Crystal  Symmetry  Case  Functional  Energy of Mn²⁺'s emission from r2SCAN+U [eV]
ordered Mg₀.₈Zn₀.₂S  I4/m  -  r²SCAN+U, scaled to measurement  1.75
forsterite (dimagnesium silicate)  -  ion: Mn2+  r²SCAN+U, scaled to measurement  1.89
MgAl₆O₁₀  Cm  -  r²SCAN+U, scaled to measurement  2.38
Sr₂SbAs₃O₁₂  P-31m  -  r²SCAN+U, scaled to measurement  2.58
MgAlBO4  Pnma  -  r²SCAN+U, scaled to measurement  1.80
Cs3ZnCl5  I4/mcm  -  r²SCAN+U, scaled to measurement  2.31
fluorapatite (pentacalcium fluoride triphosphate)  -  -  r²SCAN+U, scaled to measurement  2.31
Lu6Mg5Ge5O24  I-42d  -  r²SCAN+U, scaled to measurement  2.14